DFT results

Calculations on Cd(Si) (site 2 of 2) in alpha-trisilicon tetranitride [P31c] (1 of 12 replaced) with rVV10 (remark: doubtful: the moment doesn't fit the electron count, so bands are partly filled on this k-mesh) yield a net spin moment of the cell of 1.494 μB and a largest spin moment on one atom of 0.316 μB.
With PBEsol+DMFT, we obtain for MnPt2Ni9 [P-3m1] a largest lasting moment of a d shell in the paramagnet of 3.754 μB and a largest instantaneous moment of a d shell of 3.874 μB.
With DFT-HSE06, we obtain for the (010) surface of ScIn3S6 [P21/m] (5.7 Å film) an electron affinity of 4.9 eV.
When PbCl2 (Pnma) is measured, the formation enthalpy is -85.9 kcal/mol (single crystal, 298 K, emf). Calculations on cotunnite plumbous chloride with DFT-HSE06 yield a formation energy of -1.2 eV/atom.
With PBEsol0, we obtain for AlGaGe2O7 [Cc] a calculated band gap of 5.8 eV.
Calculations on the (110) surface of BaMg3 [Fm-3m] (22.0 Å film) with DFT-PBEsol yield a work function of 2.7 eV.
With DFT-PBEsol, we obtain for the Ag3Zn3Al2 (010) surface [C2/m] (d_slab = 4.6 Å) a density of states within about 0.2 eV of the Fermi level of 0.506 states/eV per atom.
With r2SCAN+rVV10, we obtain for a sheet of Cu2MoBr6 [R-3] (2 layers) a net magnetic moment of 0.2 μB/atom.
Calculations on Ta(Nb) in a sheet of HfNb2Se6 (1 of 6 replaced) with WC (remark: doubtful: the cells may differ in a second way, such as a distortion that only some of them made, so their differences needn't come from the stated change) yield a density of states within about 0.4 eV of the Fermi level of 0.361 states/eV per atom.
Calculations on a neutral Zr vacancy (site 1 of 4) in Zr2B [R3m] (24-atom cell, Zr-rich) with DFT-r2SCAN yield a formation energy of 4.0 eV.
Calculations on Hf(Cr) in rocksalt chromium(III) nitride (with 25% hafnium) with DFT (LDA) (remark: not the ground state) yield a density of states within about 0.4 eV of the Fermi level of 0.768 states/eV per atom, a spin polarisation near the Fermi level of 52.71 %, a net spin moment of the cell of 7.446 μB and a largest spin moment on one atom of 2.195 μB.
With DFT-HSE06, we obtain for Bi(Si) in La3CuSiS7 [P6_3] (1 of 4 replaced) a calculated widest gap near the Fermi level of 1.207 eV, a calculated gap between filled and empty levels of 0.765 eV, a net spin moment of the cell of 1 μB and a largest spin moment on one atom of 0.224 μB.
Calculations on Pt(Ti) in B11 TiAu [P4/nmm] (1 of 16 replaced) with DFT-r2SCAN yield a density of states within about 0.4 eV of the Fermi level of 0.624 states/eV per atom.
With HISS, we obtain for the Tl3In2I5 (110) surface [C2/m] (d_slab = 9.2 Å) an ionization energy of 5.8 eV.
Calculations on Mg2Al3GaO8 [Cm] with DFT-PBEsol yield a static dielectric constant of 9.
Calculations on Ta(V) in Ti2VMo5 [I4/mmm] (1 of 4 replaced) with BLYP yield a density of states within about 0.4 eV of the Fermi level of 1.005 states/eV per atom.
With TASK, we obtain for a neutral Bi vacancy (site 1 of 2) in BaBiO3 [R3] (30-atom cell) (remark: doubtful: the moment doesn't fit the electron count, so bands are partly filled on this k-mesh) a calculated widest gap near the Fermi level of 0.565 eV and a calculated gap between filled and empty levels of 0.000 eV.
Calculations on In(Zn) (site 4 of 5) in MgZn5S4Se2 [Cm] (1 of 10 replaced) with DFT-PBEsol yield a substitution energy of 1.7 eV.
Calculations on the Sc4HfN4 (10-11) surface [R-3m] (d_slab = 5.5 Å) with DFT-HSE06 yield a work function of 3.6 eV.
With r2SCAN+SOC, we obtain for NbMoO4 [I-4m2] a density of states within about 0.4 eV of the Fermi level of 0.268 states/eV per atom.
Calculations on AuIn3SnSb [Pmm2] with DFT-HSE06 yield a density of states within about 0.4 eV of the Fermi level of 0.442 states/eV per atom.
Calculations on the (11-20) surface of V2CoNiSi2 [R-3m] (3.8 Å film) with PET-OMat-S (machine-learned potential) yield a surface energy of 1.9 J/m2.
Calculations on Nb(Ta) (site 2 of 3) in Ta3MnGa2C2 [P3m1] (1 of 12 replaced) with DFT-PBEsol yield a density of states within about 0.4 eV of the Fermi level of 0.470 states/eV per atom, a spin polarisation near the Fermi level of -4.25 %, a net spin moment of the cell of 4.473 μB and a largest spin moment on one atom of 1.103 μB.
With rMS-RPBEl, we obtain for CaAu2GaAl [P4/nmm] a density of states within about 0.4 eV of the Fermi level of 0.400 states/eV per atom.